Calculated properties

When the neutral sulfur vacancy in HfWS2Te2 (space group P-6m2) (supercell of 24 atoms) is calculated with GGA-PBE, the electronic DOS in a window of about ±0.4 eV centered on the Fermi energy is 0.321 states/eV per atom.
We ran r²SCAN on In3PAsSb(010) surface (space group Imm2) (8.7 Å thick layer) and found that its ionization potential is 4.90 eV.
When W3MoSi8 (space group Immm) is calculated with GGA-PBE, the a-axis lattice constant is 4.565 Å, the b lattice parameter is 7.866 Å, the c is 9.128 Å, the density is 8.837 g/cm3, the nearest-neighbor distance averaged over all atoms is 2.607 Å and the shortest interatomic distance d_min is 2.595 Å.
When the neutral sulfur vacancy in ReSTe (space group I-4m2) (24-atom supercell, elemental reference states) is calculated with PET-OMat-S (machine-learned potential), the defect formation enthalpy ΔH_f is 3.20 eV.